Mo1 S6 Ta1 W1 [No. 8] by r2SCAN+D3(BJ) -> distance from tantalum to the closest atom in its first coordination shell 2.436 Å, distance from tantalum to the furthest atom in its first coordination sphere 2.457 Å